Calculations on WMoS2Se2 [Cm] (-1.5% biaxial strain in the (100) plane) with GFN1-xTB (tight binding) (remark: doubtful: it relaxed to a cell whose proportions differ from the given one's by over 8%) yield a volume of 17.6 Å³/atom.

Calculations on NbNBr [Pmn21] with DFT (r2SCAN) yield a volume of 22.7 Å³/atom.

Calculations on P2Te3 [Pnma] (-2% biaxial strain in the (100) plane) with PBE+D3(BJ) yield a volume of 24.9 Å³/atom.

Calculations on Hf2GeNbO8 [Pmm2] with DFT-PBEsol yield a volume of 10.6 Å³/atom.